Calculated properties

## Bi₂Sn₂Ca in R-3m
PET-OMAD-S (machine-learned potential) results
E_form: -0.31 eV per atom

## CoMn₂Fe₆ in R-3
HSE06 hybrid DFT results
remark: doubtful
E_form: -0.01 eV per atom

## Hg₃Pd₄Ta₂ in C2/m
mBEEF results
remark: doubtful: it includes the strain energy of another functional's geometry
E_form: -0.06 eV per atom

## SnPO3F in P21/c, sheet, 1 layer
DFT-LDA results
remark: doubtful: it includes the strain energy of another functional's geometry
E_form: -2.33 eV per atom

## PdTa in P4/mmm
r2SCAN meta-GGA results
E_form: -0.28 eV per atom

## GaAlRh₁₂Zr₂ in I4/mmm
OFR2 results
remark: doubtful: it includes the strain energy of another functional's geometry
E_form: -0.53 eV per atom

## BiTe₂ in C2/m
PBEsol+D3(BJ) results
remark: doubtful: it includes the strain energy of another functional's geometry
E_form: -0.09 eV per atom

## NbV3Cr2Co2 in I4mm
PET-OMat-S (machine-learned potential) results
E_form: -0.06 eV per atom